Calculated properties

Q: What does r²SCAN give for substitutional zirconium on the yttrium site (Zr$_{\mathrm{Y}}$) in Ba$_{2}$CaYTe$_{4}$ [P2/m] (substituted fraction x = 1/4)?
A: The ΔE$_{sub}$ is 2.3 eV.

Q: What does PET-MAD-S 1.6 (machine-learned potential) give for substitutional hafnium on the scandium site (Hf$_{\mathrm{Sc}}$) (site 2 of 3) in Sc$_{6}$ZnSnN$_{8}$ [P$\bar{4}$2m] (substituted fraction x = 1/12)?
A: The ΔE$_{sub}$ is -0.2 eV.

Task: estimate the GGA-PBEsol result for substitutional phosphorus on the indium site (P$_{\mathrm{In}}$) in indium bismuthide (InBi) [P4/nmm] (substituted fraction x = 1/16).
Answer: ΔE$_{sub}$ 0.8 eV

Task: estimate the GGA-PBEsol result for substitutional zinc on the nickel site (Zn$_{\mathrm{Ni}}$) in LaZr$_{2}$NiN$_{4}$ [Cmcm] (substituted fraction x = 1/4).
Answer: ΔE$_{sub}$ 0.1 eV

Q: What does PET-OMat-S (machine-learned potential) give for substitutional germanium on the silicon site (Ge$_{\mathrm{Si}}$) in copper zinc silicon sulfide (Cu$_{2}$ZnSiS$_{4}$) [Pc] (substituted fraction x = 1/4)?
A: The ΔE$_{sub}$ is 0.8 eV.

Q: What does r²SCAN+SOC give for substitutional scandium on the niobium site (Sc$_{\mathrm{Nb}}$) in Nb$_{2}$Zn$_{3}$Ga [R$\bar{3}$m] (substituted fraction x = 1/8)?
A: The ΔE$_{sub}$ is -0.1 eV.

Q: What does r²SCAN+SOC give for substitutional aluminum on the gallium site (Al$_{\mathrm{Ga}}$) in Y$_{2}$GaSnGe [P2$_{1}$/m] (substituted fraction x = 1/6) (remark: doubtful: it includes the strain energy of another functional's geometry)?
A: The ΔE$_{sub}$ is 0.4 eV.

Q: What does r²SCAN give for substitutional gallium on the platinum site (Ga$_{\mathrm{Pt}}$) (site 5 of 7) in Pt$_{7}$Ag$_{5}$ [Cm] (substituted fraction x = 1/21)?
A: The ΔE$_{sub}$ is -1.2 eV.

Task: estimate the GGA-PBEsol result for Ge substituting for Sn (site 1 of 2) in Pd12CuSn3 [P4/mmm] (1 in 6).
Answer: ΔE$_{sub}$ 0.5 eV

Q: What does r²SCAN+SOC give for substitutional mercury on the gold site (Hg$_{\mathrm{Au}}$) in La$_{3}$Au$_{3}$Sb$_{4}$ [I$\bar{4}$3d] (substituted fraction x = 1/12) (remark: doubtful: it includes the strain energy of another functional's geometry)?
A: The ΔE$_{sub}$ is 1.2 eV.

Task: estimate the r²SCAN result for substitutional iron on the nickel site (Fe$_{\mathrm{Ni}}$) in dinickel boride (Ni$_{2}$B) [I4/mcm] (substituted fraction x = 1/16).
Answer: ΔE$_{sub}$ 0.4 eV

Task: estimate the r²SCAN+rVV10 result for substitutional radium on the cesium site (Ra$_{\mathrm{Cs}}$) in cesium nitrite (CsNO$_{2}$) [P3$_{1}$21] (substituted fraction x = 1/9) (remark: doubtful: it includes the strain energy of another functional's geometry).
Answer: ΔE$_{sub}$ -0.9 eV

Task: estimate the GGA-PBEsol result for Sb substituting for Ca in CaTi2O4 [Cmcm] (1 in 6).
Answer: ΔE$_{sub}$ 6.7 eV

Q: What does GGA-PBEsol give for substitutional iodine on the chlorine site (I$_{\mathrm{Cl}}$) (site 1 of 2) in Cs$_{4}$AuHCl$_{2}$ [P2/m] (substituted fraction x = 1/8)?
A: The ΔE$_{sub}$ is 0.6 eV.

Q: What does optB86b-vdW give for substitutional mercury on the aluminum site (Hg$_{\mathrm{Al}}$) (next to 5 Al, 2 Rh and 2 Ti) in Ti$_{2}$RhCuAl$_{8}$ [P4/mmm] (substituted fraction x = 1/16) (remark: doubtful: it includes the strain energy of another functional's geometry)?
A: The ΔE$_{sub}$ is 0.6 eV.

Q: What does HSE give for substitutional zinc on the magnesium site (Zn$_{\mathrm{Mg}}$) (10-fold site) in BaMg$_{9}$Al$_{3}$ [C2/m] (substituted fraction x = 1/36)?
A: The ΔE$_{sub}$ is -0.2 eV.

Q: What does r²SCAN give for substitutional antimony on the iron site (Sb$_{\mathrm{Fe}}$) (15-fold site) in Fe$_{5}$Si$_{3}$ [P6$_{3}$/mcm] (substituted fraction x = 1/20)?
A: The ΔE$_{sub}$ is 3.0 eV.

Task: estimate the r²SCAN result for substitutional chlorine on the sulfur site (Cl$_{\mathrm{S}}$) (site 2 of 2) in silver aluminum sulfide (AgAlS$_{2}$) [Pna2$_{1}$] (substituted fraction x = 1/16).
Answer: ΔE$_{sub}$ 2.0 eV

Task: estimate the SCAN+rVV10 result for As substituting for Se in Ga2SSeTe [Cc] (1 in 6) (remark: doubtful: it includes the strain energy of another functional's geometry).
Answer: ΔE$_{sub}$ 1.7 eV

Task: estimate the HSE result for substitutional lithium on the copper site (Li$_{\mathrm{Cu}}$) in copper germanide (Cu$_{3}$Ge) [P6$_{3}$/mmc] (substituted fraction x = 1/18).
Answer: ΔE$_{sub}$ -0.5 eV

Task: estimate the r²SCAN result for Si substituting for Ga (8-fold site) in BaGa3Al4 [P4/mmm] (1 in 24).
Answer: ΔE$_{sub}$ 0.3 eV

Task: estimate the r²SCAN+SOC result for substitutional silver on the zinc site (Ag$_{\mathrm{Zn}}$) in RuCu$_{3}$Zn$_{4}$ [P4/mmm] (substituted fraction x = 1/16) (remark: doubtful: it includes the strain energy of another functional's geometry).
Answer: ΔE$_{sub}$ 0.7 eV

Task: estimate the LAK result for substitutional strontium on the sodium site (Sr$_{\mathrm{Na}}$) in NaH$_{3}$PNO$_{3}$ [P6$_{3}$] (substituted fraction x = 1/6) (remark: doubtful: it includes the strain energy of another functional's geometry).
Answer: ΔE$_{sub}$ 1.2 eV

Task: estimate the r²SCAN result for substitutional germanium on the aluminum site (Ge$_{\mathrm{Al}}$) in BiRu$_{2}$AlO$_{6}$ [R3] (substituted fraction x = 1/4).
Answer: ΔE$_{sub}$ 3.8 eV